Calculated properties

HSE06 gives Cs2KNpCl6 (space group R-3m, No. 166) a calculated minimum vertical gap between the valence and conduction bands of 3.67 eV.
HSE06 gives Ca2HfWO6 (space group P2_1/c, No. 14) a calculated minimum vertical gap between the valence and conduction bands of 1.59 eV.
r²SCAN gives Ca2ScSbO6 (space group P2_1/c, No. 14) a calculated minimum vertical gap between the valence and conduction bands of 4.80 eV and a calculated Eg (with SOC) of 4.60 eV.
Measurements on AgAsSe2 (rocksalt (B1), Fm-3m) find a band gap of 0.9 eV. HSE06 predicts that AgAsSe2 (space group R-3m, No. 166) has a calculated minimum vertical gap between the valence and conduction bands of 1.23 eV and a calculated Eg (with SOC) of 0.37 eV.